Simulation summary

| crystal | functional | In-F distance (reacting bond in the first reactant) [Å] | In-F Mayer bond order (reacting bond in the first reactant) | Hirshfeld charge on the In in the first reactant [e] | H-O distance (reacting bond in the second reactant) [Å] | H-O Mayer bond order (reacting bond in the second reactant) |
|---|---|---|---|---|---|---|
| protonolysis reaction InF3 + CH3C(O)OH → In(CH3C(O)O)F2 + HF in the gas phase | ωB97X-D3(BJ) | 1.92 | 0.91 | 0.99 | 0.97 | 0.95 |